Calculated properties

We ran r²SCAN on an O atom (bonded to 2 In, 1 Ga and 1 Zn; 3.29 Å from the defect) at interstitial H (charge -1; as H on metal; nearest metals In at 1.8 Å, In at 1.9 Å, Ga at 3.1 Å, Ga at 3.2 Å and Zn at 3.4 Å) in amorphous InGaZnO4 (remark: not checked against measurements; a learned potential made the glass; usually not the lowest form at this charge; includes a lasting rearrangement of the glass; without the cell's charged background, about 0.2 eV higher per unit of positive charge; with the core hole its sign may differ) and found that its O 1s binding energy shift in the initial-state approximation, relative to the O mean in the pristine film is 0.57 eV and its initial-state contribution to the O 1s binding energy shift, referenced to the same atom with no defect present is 0.13 eV.